Formula & System & Functional & Remark & Isotropic hyperfine coupling constant a$_{iso}$ for ¹¹⁵In [MHz] & Axial component of the ¹¹⁵In hyperfine tensor, (A∥ − a$_{iso}$)/2 [MHz] \\
\hline
bixbyite In$_{2}$O$_{3}$ & pair made of a N substitutional on O and a Mo substitutional on In, charge +1, spin 1/2, on the In site with 6 O at a mean 2.19 Å, about C1 symmetry, nucleus: In with 6 O at 2.17 to 2.25 Å, 3.44 Å from the atom with the most spin & DD-PBE0 on HSE06 geometries & the isotropic part lacks core polarization & 47.5 & 1.00 \\